Au3ScO6 [P-1, No. 2] | r2SCAN | ratio of bulk to shear moduli (K/G): 3.01 | longitudinal wave velocity: 4.36 km/s | shear sound velocity: 2.09 km/s | mean sound speed: 2.35 km/s | characteristic Debye temperature Θ: 294 K | minimum lattice contribution to the thermal conductivity: 0.84 W/m-K
BaTi4N6 [Cmcm, No. 63] | r2SCAN | ratio of bulk to shear moduli (K/G): 1.77 | longitudinal wave velocity: 8.08 km/s | shear sound velocity: 4.59 km/s | mean sound speed: 5.10 km/s | characteristic Debye temperature Θ: 673 K | minimum lattice contribution to the thermal conductivity: 1.9 W/m-K
Ca3ScTa3N8 [R-3m, No. 166] | r2SCAN | ratio of bulk to shear moduli (K/G): 1.37 | longitudinal wave velocity: 7.03 km/s | shear sound velocity: 4.28 km/s | mean sound speed: 4.72 km/s | characteristic Debye temperature Θ: 601 K | minimum lattice contribution to the thermal conductivity: 1.6 W/m-K
Ta2O3(SeO4)2 [R-3m, No. 166] | r2SCAN+rVV10 | ratio of bulk to shear moduli (K/G): 1.48 | longitudinal wave velocity: 4.82 km/s | shear sound velocity: 2.88 km/s | mean sound speed: 3.18 km/s | characteristic Debye temperature Θ: 392 K | minimum lattice contribution to the thermal conductivity: 1.0 W/m-K
La2GaN3 [C2/c, No. 15] | r2SCAN | ratio of bulk to shear moduli (K/G): 2.06 | longitudinal wave velocity: 5.61 km/s | shear sound velocity: 3.04 km/s | mean sound speed: 3.40 km/s | characteristic Debye temperature Θ: 405 K | minimum lattice contribution to the thermal conductivity: 1.0 W/m-K
CaNiGeN [P4/nmm, No. 129] | r2SCAN (remark: metallic, and in good metals electrons carry most of the heat) | ratio of bulk to shear moduli (K/G): 2.13 | longitudinal wave velocity: 6.01 km/s | shear sound velocity: 3.23 km/s | mean sound speed: 3.61 km/s | characteristic Debye temperature Θ: 438 K | minimum lattice contribution to the thermal conductivity: 1.2 W/m-K
As2Se2S [C2/m] | r2SCAN+rVV10 | ratio of bulk to shear moduli (K/G): 2.24 | longitudinal wave velocity: 2.70 km/s | shear sound velocity: 1.43 km/s | mean sound speed: 1.59 km/s | characteristic Debye temperature Θ: 165 K | minimum lattice contribution to the thermal conductivity: 0.37 W/m-K
La6YIn2 [C2/m, No. 12] | r2SCAN (remark: metallic, and in good metals electrons carry most of the heat) | ratio of bulk to shear moduli (K/G): 1.83 | longitudinal wave velocity: 3.03 km/s | shear sound velocity: 1.70 km/s | mean sound speed: 1.90 km/s | characteristic Debye temperature Θ: 176 K | minimum lattice contribution to the thermal conductivity: 0.35 W/m-K
La2CoNi [Amm2, No. 38] | r2SCAN (remark: metallic, and in good metals electrons carry most of the heat) | ratio of bulk to shear moduli (K/G): 2.61 | longitudinal wave velocity: 3.00 km/s | shear sound velocity: 1.51 km/s | mean sound speed: 1.70 km/s | characteristic Debye temperature Θ: 175 K | minimum lattice contribution to the thermal conductivity: 0.40 W/m-K
C12H15N3S2 [Cc, No. 9] | r2SCAN+rVV10 | ratio of bulk to shear moduli (K/G): 2.03 | longitudinal wave velocity: 3.67 km/s | shear sound velocity: 2.00 km/s | mean sound speed: 2.23 km/s | characteristic Debye temperature Θ: 313 K | minimum lattice contribution to the thermal conductivity: 0.95 W/m-K
Sr2GdRuO6 [C2/m] | r2SCAN | ratio of bulk to shear moduli (K/G): 2.69 | longitudinal wave velocity: 5.90 km/s | shear sound velocity: 2.94 km/s | mean sound speed: 3.30 km/s | characteristic Debye temperature Θ: 408 K | minimum lattice contribution to the thermal conductivity: 1.1 W/m-K
NiIr2Zn4 [I4/mmm, No. 139] | r2SCAN (remark: metallic, and in good metals electrons carry most of the heat) | ratio of bulk to shear moduli (K/G): 2.23 | longitudinal wave velocity: 4.87 km/s | shear sound velocity: 2.58 km/s | mean sound speed: 2.88 km/s | characteristic Debye temperature Θ: 353 K | minimum lattice contribution to the thermal conductivity: 0.94 W/m-K
CaMn2O6 [C2/m, No. 12] | r2SCAN+U | ratio of bulk to shear moduli (K/G): 2.14 | longitudinal wave velocity: 7.02 km/s | shear sound velocity: 3.77 km/s | mean sound speed: 4.21 km/s | characteristic Debye temperature Θ: 551 K | minimum lattice contribution to the thermal conductivity: 1.6 W/m-K
CaLa3Y2Se6 [C2/m, No. 12] | r2SCAN+rVV10 (remark: metallic, and in good metals electrons carry most of the heat) | ratio of bulk to shear moduli (K/G): 2.01 | longitudinal wave velocity: 4.61 km/s | shear sound velocity: 2.52 km/s | mean sound speed: 2.81 km/s | characteristic Debye temperature Θ: 282 K | minimum lattice contribution to the thermal conductivity: 0.61 W/m-K
TaWCo6 [P-6m2, No. 187] | r2SCAN (remark: metallic, and in good metals electrons carry most of the heat) | ratio of bulk to shear moduli (K/G): 1.97 | longitudinal wave velocity: 5.51 km/s | shear sound velocity: 3.03 km/s | mean sound speed: 3.38 km/s | characteristic Debye temperature Θ: 443 K | minimum lattice contribution to the thermal conductivity: 1.2 W/m-K
MgGa8Al2 [P-1, No. 2] | r2SCAN (remark: metallic, and in good metals electrons carry most of the heat) | ratio of bulk to shear moduli (K/G): 4.42 | longitudinal wave velocity: 3.68 km/s | shear sound velocity: 1.53 km/s | mean sound speed: 1.73 km/s | characteristic Debye temperature Θ: 199 K | minimum lattice contribution to the thermal conductivity: 0.56 W/m-K
Ba2SrSbN [P4/mmm] | r2SCAN+rVV10 | ratio of bulk to shear moduli (K/G): 1.38 | longitudinal wave velocity: 4.10 km/s | shear sound velocity: 2.49 km/s | mean sound speed: 2.75 km/s | characteristic Debye temperature Θ: 260 K | minimum lattice contribution to the thermal conductivity: 0.51 W/m-K
Mg2IrCu [Fm-3m, No. 225] | r2SCAN (remark: metallic, and in good metals electrons carry most of the heat) | ratio of bulk to shear moduli (K/G): 3.76 | longitudinal wave velocity: 4.26 km/s | shear sound velocity: 1.89 km/s | mean sound speed: 2.13 km/s | characteristic Debye temperature Θ: 258 K | minimum lattice contribution to the thermal conductivity: 0.74 W/m-K
TbCl2F [C2/c, No. 15] | r2SCAN | ratio of bulk to shear moduli (K/G): 2.48 | longitudinal wave velocity: 4.43 km/s | shear sound velocity: 2.27 km/s | mean sound speed: 2.54 km/s | characteristic Debye temperature Θ: 275 K | minimum lattice contribution to the thermal conductivity: 0.66 W/m-K
Sc4GaAsTe2 [P2/m, No. 10] | r2SCAN (remark: metallic, and in good metals electrons carry most of the heat) | ratio of bulk to shear moduli (K/G): 1.71 | longitudinal wave velocity: 4.96 km/s | shear sound velocity: 2.84 km/s | mean sound speed: 3.16 km/s | characteristic Debye temperature Θ: 329 K | minimum lattice contribution to the thermal conductivity: 0.73 W/m-K
Mn2HfSnO6 [R3, No. 146] | r2SCAN+U | ratio of bulk to shear moduli (K/G): 2.20 | longitudinal wave velocity: 6.52 km/s | shear sound velocity: 3.47 km/s | mean sound speed: 3.87 km/s | characteristic Debye temperature Θ: 505 K | minimum lattice contribution to the thermal conductivity: 1.4 W/m-K
La2Ir4GaSi3 [P-4m2, No. 115] | r2SCAN (remark: metallic, and in good metals electrons carry most of the heat) | ratio of bulk to shear moduli (K/G): 2.90 | longitudinal wave velocity: 4.73 km/s | shear sound velocity: 2.30 km/s | mean sound speed: 2.59 km/s | characteristic Debye temperature Θ: 295 K | minimum lattice contribution to the thermal conductivity: 0.76 W/m-K
La3Y4 [I4/mmm] | r2SCAN (remark: metallic, and in good metals electrons carry most of the heat) | ratio of bulk to shear moduli (K/G): 1.40 | longitudinal wave velocity: 3.48 km/s | shear sound velocity: 2.10 km/s | mean sound speed: 2.32 km/s | characteristic Debye temperature Θ: 210 K | minimum lattice contribution to the thermal conductivity: 0.39 W/m-K
CuZnCr4S8 [F-43m, No. 216] | r2SCAN (remark: metallic, and in good metals electrons carry most of the heat) | ratio of bulk to shear moduli (K/G): 2.63 | longitudinal wave velocity: 5.98 km/s | shear sound velocity: 3.00 km/s | mean sound speed: 3.37 km/s | characteristic Debye temperature Θ: 386 K | minimum lattice contribution to the thermal conductivity: 0.99 W/m-K
Ag3NiSb3S8 [R-3m] | r2SCAN (remark: metallic, and in good metals electrons carry most of the heat) | ratio of bulk to shear moduli (K/G): 2.47 | longitudinal wave velocity: 4.53 km/s | shear sound velocity: 2.32 km/s | mean sound speed: 2.60 km/s | characteristic Debye temperature Θ: 282 K | minimum lattice contribution to the thermal conductivity: 0.68 W/m-K
NiB4 [Cm, No. 8] | r2SCAN (remark: metallic, and in good metals electrons carry most of the heat) | ratio of bulk to shear moduli (K/G): 1.91 | longitudinal wave velocity: 8.47 km/s | shear sound velocity: 4.70 km/s | mean sound speed: 5.24 km/s | characteristic Debye temperature Θ: 795 K | minimum lattice contribution to the thermal conductivity: 2.6 W/m-K
C4H5LiO2 [C2/c] | r2SCAN+rVV10 | ratio of bulk to shear moduli (K/G): 1.77 | longitudinal wave velocity: 4.63 km/s | shear sound velocity: 2.63 km/s | mean sound speed: 2.92 km/s | characteristic Debye temperature Θ: 417 K | minimum lattice contribution to the thermal conductivity: 1.3 W/m-K
La2AgIn [Fm-3m] | r2SCAN (remark: metallic, and in good metals electrons carry most of the heat) | ratio of bulk to shear moduli (K/G): 3.25 | longitudinal wave velocity: 3.17 km/s | shear sound velocity: 1.48 km/s | mean sound speed: 1.67 km/s | characteristic Debye temperature Θ: 160 K | minimum lattice contribution to the thermal conductivity: 0.35 W/m-K
lanthanum fluoride molybdate (LaMoO4F) [C2/m, No. 12] | r2SCAN | ratio of bulk to shear moduli (K/G): 3.84 | longitudinal wave velocity: 4.58 km/s | shear sound velocity: 2.01 km/s | mean sound speed: 2.27 km/s | characteristic Debye temperature Θ: 255 K | minimum lattice contribution to the thermal conductivity: 0.68 W/m-K
BiHfZrO6 [Cmm2] | r2SCAN | ratio of bulk to shear moduli (K/G): 2.31 | longitudinal wave velocity: 6.13 km/s | shear sound velocity: 3.21 km/s | mean sound speed: 3.59 km/s | characteristic Debye temperature Θ: 449 K | minimum lattice contribution to the thermal conductivity: 1.2 W/m-K
Sc3Pd4In [P4/mmm, No. 123] | r2SCAN (remark: metallic, and in good metals electrons carry most of the heat) | ratio of bulk to shear moduli (K/G): 3.31 | longitudinal wave velocity: 4.68 km/s | shear sound velocity: 2.17 km/s | mean sound speed: 2.45 km/s | characteristic Debye temperature Θ: 280 K | minimum lattice contribution to the thermal conductivity: 0.74 W/m-K
MgNiIrGa [F-43m] | r2SCAN (remark: metallic, and in good metals electrons carry most of the heat) | ratio of bulk to shear moduli (K/G): 3.10 | longitudinal wave velocity: 4.75 km/s | shear sound velocity: 2.26 km/s | mean sound speed: 2.54 km/s | characteristic Debye temperature Θ: 318 K | minimum lattice contribution to the thermal conductivity: 0.91 W/m-K